At the RPBE level, the B–N complex (B_{Ge}–N_{Ge}) in diamond-cubic germanium (at the measured lattice, charge 0, C3v symmetry, local vibrational mode: the 2nd highest of 3, 2-fold degenerate) shows a vibrational wavenumber in the harmonic approximation using a cell with 64 sites and a single k point of 538 cm⁻¹. At the r2SCAN+rVV10 level, the Mn adatom on single-layer 1T-HfS2 (unreacted with the surface) (remark: this method missed its lab check) shows an adatom binding energy Eb, free-atom reference (positive = bound) of 2.40 eV. At the r2SCAN+rVV10 level, the reaction O-SiH3* + OH → O-SiH2(OH)* + H (ligand's substitution by a radical; following O-H* + SiH3(NiPr2) → O-SiH3* + HNiPr2; the grafted Si is bonded to one O of the surface) on α-cristobalite SiO2(101) surface with 4.9 single silanol groups/nm² (1.63 nm² cell) shows an outward dipole of the supercell after the reaction and removal of any gaseous by-product, minus that of the pre-reaction surface of -0.05 e Å. At the ωB97X-D3(BJ) level, the gas-phase ligand-exchange reaction (η5-C5H5)Ni(C3H5) + SiCl4 → (η5-C5H5)NiCl + SiCl3CH2CHCH2 shows a molar reaction entropy ΔrS at T = 298 K and p = 1 bar of 45.7 J/(mol K) and a ΔZPVE from reactants to products of -2.0 kJ/mol. According to G0W0@ωB97X-D3(BJ)//ωB97X-D3(BJ), gaseous ZrCp2Cl2 (name: dichlorobis(cyclopentadienyl)zirconium) (remark: not checked against measurements) has an ionisation energy of occupied level 7, counted from the highest, degenerate levels grouped of 13.6 eV, an ionisation energy of occupied level 8, counted from the highest, degenerate levels grouped of 13.6 eV, an ionisation energy of occupied level 9, counted from the highest, degenerate levels grouped of 14.2 eV, an ionisation energy of occupied level 10, counted from the highest, degenerate levels grouped of 14.2 eV, an ionisation energy of occupied level 11, counted from the highest, degenerate levels grouped of 18.0 eV and an ionisation energy of occupied level 12, counted from the highest, degenerate levels grouped of 18.5 eV. At the optB88-vdW//rev-vdW-DF2 level, HF on F-precovered (15.4 F/nm²) Ru/Si-terminated CsCl-type RuSi(110) (0.97 nm² cell) (remark: the same calculation in rev-vdW-DF2 missed its lab check on clean surfaces; the surface itself rearranges; the layer rearranges into a lower form than its reference; an adsorbed state may be short-lived; the layer has a lower arrangement that the search missed; the search may have missed a lower arrangement of the layer; may include a further rebuilding of the surface; the layer is metastable) shows an energy of adsorption (negative = exothermic) of -0.21 eV and a shift in adsorption energy vs. the clean surface (positive if weaker) of -0.01 eV. According to r2SCAN, an additional F atom in a-Ti42C17N41 (in one cell, at the most stable site, with nearby atoms Ti 2.06, Ti 2.10, Ti 2.20 Å away) (remark: a most stable site has a host atom moved to another place, and a lower one may have been missed; a learned potential made the glass) has a net Bader charge of the fluorine atom of -0.82 e, an approximate partial atomic volume of fluorine of 1.0 Å³ and a displacement of the most displaced host atom (N) of 4.49 Å. According to HSE06, the Cl–N complex (Cl_{O}–N_{O}) in baddeleyite (zirconia) (charge +1, spin 1/2, on the O site with 3 Zr at a mean 2.09 Å and the O site with 3 Zr at a mean 2.09 Å, about C1 symmetry, nucleus: Zr with 5 O at 2.04 to 2.24 Å, 1 N at 2.16 Å and 1 Cl at 2.63 Å, 2.16 Å from the atom with the most spin) (remark: this charge is never the stable one; the isotropic part is numerically unsure by about 3 MHz; the isotropic part lacks core polarization) has a smallest-magnitude principal value of the ⁹¹Zr hyperfine tensor of 12.4 MHz, an intermediate-magnitude principal value of the ⁹¹Zr hyperfine tensor of 14.2 MHz and a ⁹¹Zr hyperfine interaction tensor eigenvalue of greatest magnitude of 15.2 MHz. At the HSE06 level, Au_{i} migration in zinc-blende gallium phosphide [No. 216] (path: the lowest for long-range travel, charge +1) (remark: not checked against measurements) shows a migration energy barrier of 0.48 eV. At the HSE06 on r2SCAN geometries level, a Ga atom (bonded to 4 O; 3.14 Å from the defect) at an O vacancy with one H 2.0 Å away (charge -1; as H on metal; the missing O was bonded to 3 Ga; the metals nearest to the vacant site are Ga at 1.2 Å, Ga at 1.5 Å, Ga at 2.9 Å, Ga at 3.3 Å and Ga at 3.5 Å) in amorphous Ga-Zn-O with Ga:Zn = 5:1 (remark: such values missed their lab check; a learned potential made the glass; metals trap two of the electrons; includes a lasting rearrangement of the glass; the sign means little, as η is near 1) shows a nuclear quadrupole coupling constant C_Q of ⁷¹Ga of 16.5 MHz. According to LDA, t-phase Hf0.75Zr0.25O2 (P42/nmc) with 6.25% Sc (cation-site basis) and 1.56% compensating O vacancies (O-site basis) (stress-free, one quasi-random Hf23Zr7Sc2O63 cell) (remark: the same calculation in r2SCAN+rVV10 missed its lab check) has a total energy relative to the ferroelectric orthorhombic phase (Pca21) of 30.3 meV per formula unit. According to LAK ΔSCF on r2SCAN geometries, a Ti atom (bonded to 1 H at 1.96 Å, 1 O at 2.04 Å, 1 C at 2.12 Å and 3 Al at 2.73 to 3.21 Å; bonded to the added H; in the electrode's outer plane) at interstitial H (0.9 Å outside the electrode's outer plane) in a stack of amorphous HfO2 capacitor with Ti3AlC(001) electrodes (remark: atoms' shifts narrowly missed their lab check; one small model of the interface; the stack's own moments are left out) has a Ti 2p3/2 BE (vs. EF, calibrated to one measured line) of 454.62 eV and a Ti 2p core-level shift (CLS) referenced to the mean binding energy within the electrode in the absence of the defect of 0.45 eV. According to HSEsol, the Mg–F complex (Mg_{Si}–F_{i}) in 4H-silicon carbide (in its lowest form at each charge) (remark: not checked against measurements) has a lowest principal value of the force dipole tensor at defect charge q = -1, Fermi level at the top of the valence band (positive when it dilates the crystal) of 17.6 eV, a P2 (principal elastic dipole components ordered P1 ≤ P2 ≤ P3, positive = expansive), q = -1, EF = E_VBM of 18.1 eV and an elastic dipole tensor, max. principal value (q = -1, EF at VBM, > 0 for expansion) of 33.4 eV. According to HSE06 on r2SCAN geometries, an O atom (bonded to 2 In, 1 Ga and 1 Zn; 2.67 Å from the defect) at an O vacancy with one H 2.3 Å away (charge -1; as H on metal; the missing O was bonded to 2 In and 1 Ga; the metals nearest to the vacant site are Ga at 1.4 Å, In at 1.8 Å, In at 2.2 Å, Ga at 3.3 Å and Zn at 3.5 Å) in a-InGaZnO4 model prepared by cooling at 3 K/ps (remark: such values missed their lab check; a learned potential made the glass; metals trap two of the electrons, and in HSE06 such forms are almost never as stable as charge +1) has a ¹⁷O quadrupole coupling constant (C_Q) of -3.52 MHz. At the CCSD(T)//ωB97X-D3(BJ) level, the gas-phase dissociative ionization e⁻ + SiCl2(OtBu) → SiCl2⁺ + OtBu + 2 e⁻ (remark: not checked against measurements) shows a thermochemical threshold Eth(0 K) of 12.80 eV. According to r2SCAN+rVV10, the reaction O-H* + Ga(NEt2)3 → O-Ga(NEt2)2* + HNEt2 (first ligand exchange) on hydroxylated β-Ga2O3(010) with a terminal-OH coverage of 5.8 per nm² and a bridging-OH coverage of 5.8 per nm² (1.37 nm² cell) (remark: this method missed its lab check on barriers) has an energy barrier measured from the adsorbed state of 0.12 eV, an ETS relative to separated reactants of -1.72 eV and an energy barrier of the reverse surface reaction, from adsorbed products of 0.02 eV. At the r2SCAN with semicore states level, an O atom (bonded to 2 In and 1 Ga at 1.83 to 2.19 Å) in amorphous oxide with a metal composition of In:Ga:Zn = 2:3:1 (defect-free, quenched sample 6) (remark: such values missed their lab check; a learned potential made the glass) shows a ¹⁷O quadrupole coupling constant (C_Q) of 5.51 MHz. According to B3LYP-D4/C-PCM, the first transition state in the aqueous cleavage of the Si-O bond of Si(CH3)2-O in the ring Si(CH3)2O(SiH2O)3 (a cluster model of a low-k organosilicate) by acid hydrolysis with H3O⁺ (3 further explicit waters, etchant at 1 mol/L, associative path; at this point: Si-O forms and 2 H transfers) has a silicon–oxygen separation along the bond to the leaving group of 1.882 Å, an absolute value of the imaginary frequency of 251 cm⁻¹, a r(Si–O, forming) of 2.162 Å and a ∠(forming bond, bond to LG) of 172 °. At the HSE06 level, the Zr–Zr complex (Zr_{Hf}–Zr_{Hf}) in monoclinic hafnium oxide [No. 14] (net spin 0 μB at charge 0 and 1 μB at charge -1) (remark: such energies were too low in their lab check) shows a vertical optical ionization energy, electron to the conduction band, initial charge state -1 of 1.15 eV. At the r2SCAN level, tungsten carbide [No. 187] (WC-type structure, in compression along [0001], other stresses relaxed) shows a true compressive stress at 0.8% compression of 7.61 GPa, a true compressive stress at 2% compression of 19.7 GPa, a true compressive stress at 4% compression of 41.4 GPa, a true compressive stress at 6% compression of 65.3 GPa, a true compressive stress at 8% compression of 91.2 GPa and a true compressive stress at 10% compression of 119.8 GPa. At the harmonic transition-state theory on optB88-vdW//rev-vdW-DF2 level, the reaction RhCl(CO)2* + H* → Rh(CO)2* + HCl* on Rh(100) (remark: the same calculation in rev-vdW-DF2 missed its lab check on barriers; close to its periodic image, so may depend on the cell's size; the path's real top is probably higher; only an estimate, as no saddle converged; a reactant or product has no intact minimum) shows a log10 k_fwd (s⁻¹ per site, unit coverages) at 200 °C of -1.9, a log10 k_fwd (s⁻¹ per site, unit coverages) at 300 °C of 1.0 and a log10 k_fwd (s⁻¹ per site, unit coverages) at 400 °C of 3.0. According to LC-ωPBE-D3(BJ)/SMD//B3LYP-D4, the aqueous cleavage of the Ge-O bond of GeF3-OSiH3 (a cluster model of SiGe's oxide) by HF (3 further explicit waters, etchant at 1 mol/L, associative path) (remark: this method missed its lab check; the change with temperature is unreliable) has a log10 k (Eyring, per bond, k in s⁻¹, 80 °C, 1 M etchant) of 6.7. At the rev-vdW-DF2 level, AlFI2* → AlI2* + F* on the Al-terminated NiAl(100) surface (remark: this method missed its lab check) shows an activation barrier relative to the adsorbed reactant of 0.45 eV and a transition-state energy referenced to the vapour-phase reactant of -2.54 eV. According to HSE06, the N–Sc complex (N_{O}–Sc_{Mg}) in rock-salt magnesium oxide (in its lowest form at each charge) (remark: the pair may not be bound; not checked against measurements) has a ΔV_rel (q = +2, EF = EV) of 10.7 Å³ and a ΔV_rel (q = +2, EF = EC) of 31.3 Å³. According to r2SCAN+rVV10//rev-vdW-DF2, the reaction SiH3CH3* → CH3* + SiH3* on Ni/Si-terminated NiSi(111) precovered with 2.6 PF3 per nm² (1.16 nm² cell) (remark: the same calculation in rev-vdW-DF2 missed its lab check on clean surfaces' barriers) has an activation barrier relative to the adsorbed reactant of 1.49 eV, an activation barrier for the back reaction starting from separately adsorbed products of 2.99 eV and a transition-state energy referenced to the vapour-phase reactant of 1.05 eV. According to r2SCAN+rVV10//rev-vdW-DF2, IrCl(CO)3 adsorbed on Ir(111) precovered with 6.8 Cl per nm² (1.03 nm² cell) (remark: the same calculation in rev-vdW-DF2 missed its lab check on clean surfaces) has an energy of adsorption (negative = exothermic) of -2.04 eV. At the ωB97X-D3(BJ) level, the gas-phase oxidative addition Cu(hfac) + SiH2Cl2 → CuH(SiHCl2)(hfac) (hfac: hexafluoroacetylacetonate) (remark: a species has a lower, rearranged form; a species is a high-lying triplet, not what would really form) shows a molar reaction entropy ΔrS at T = 298 K and p = 1 bar of -145.3 J/(mol K) and a ΔZPVE from reactants to products of -4.2 kJ/mol. According to TASK on r2SCAN geometries, germanium-doped c-BN (F-43m) (Ge on 1.56% of N sites, 1.3×10²¹ Ge atoms per cm³) (periodic array of neutral dopants, at the undoped r2SCAN lattice, site symmetry 3m, no spin-orbit coupling) (remark: not checked against measurements; another form is close in energy, and other methods may prefer it) has a calculated average energy above EV of the second-lowest minority-spin defect band in the gap of 2.97 eV, a calculated E_bottom of the second-lowest minority-spin in-gap impurity band measured from the VBM of 2.70 eV, a calculated E_top of the second-lowest minority-spin gap impurity band, referenced to EV of 3.21 eV, a band filling of the second-lowest minority-channel impurity band inside the gap of 0.0 %, a localisation on Ge of the second-lowest minority-spin in-gap impurity band of 37 % and a fraction of the second-lowest minority-spin in-gap impurity band localized on the neighbors of Ge of 27 %. At the PBEsol level, zirconium trialuminide [No. 139] (D023 structure, in tension along [100], other stresses relaxed) (remark: not checked against measurements; in r2SCAN an instability sets in before the peak) shows an engineering strain corresponding to the ideal tensile strength of 20 %. According to r2SCAN+rVV10 with HSE06 band edges, interstitial Li in γ-InSe [R3m] (with the pure elements as reservoirs) (remark: a lower state may be missing; not checked against measurements) has a formation energy with the Fermi level at midgap of -1.40 eV and an equilibrium charge state for a mid-gap Fermi level of 1 e. At the PBE0-D3(BJ)//ωB97X-D3(BJ) level, gaseous MnCp(CO)(PH3) (name: carbonyl(cyclopentadienyl)(phosphine)manganese) (remark: not checked against measurements) shows an anion VDE of 0.84 eV. According to LDA, wurtzite AlN with 8.33% Zn and 8.33% Ti on the cation sublattice ((0001) film at +2% biaxial strain, one quasi-random Al40Zn4Ti4N48 cell, lowest unconstrained path found for polarization reversal in 48 formula units) (remark: not checked against measurements) has a ΔEsw (switching barrier) of 72.7 meV per formula unit.